DFT results

Calculations on a C atom (in C8H10O2Ru; bonded to O and Ru; one of 2 alike) of the adsorbed product of the step Ru(dmbd)(CO)3 → Ru(dmbd)(CO)2* + CO* (dmbd = 2,3-dimethylbutadiene) on bare Al(111) (coverage 0.91 per nm²) with RPBE ΔSCF on r2SCAN+rVV10 geometries (remark: its lab check passed, but had no case like this; the product may have lower forms) yield a C 1s core-level binding energy relative to EF (calibrated against one experimental peak) of 286.42 eV.